Simulation summary

Compound, Case, Theory, Remark, Bader charge of the reacting O atom at the transition state [e], Bader charge of the reacting Mo atom at the transition state [e], Bader charge of the reacting C atom at the transition state [e]
a-SiO2 with an OH site density of 4.1 sites/nm², "reaction [C4H10O3P]* + Mo(cht)(CO)3 → [C4H10O3P]Mo(cht)(CO)2* + CO (Mo(cht)(CO)3 = tricarbonyl(cycloheptatriene)molybdenum) at a full inhibitor layer of butylphosphonic acid (bound by BuPO3H2 + OH* → PC4H10O3* + H2O; 3.4 per nm²), simulation cell cross-section 1.45 nm²", r²SCAN+rVV10, a spectator ligand has slipped on or left its metal; an unconfirmed saddle; one patch of a glass that a learned potential made; the slab has a lower form, -1.53, 1.41, 1.14